Cs3TaS4 (I-43m, #217), in the Tl3TaS4 lattice by HSE06 -> calculated band gap 3.6 eV
NbWSi (Pnma, #62) by HSE06 -> calculated band gap 0.0 eV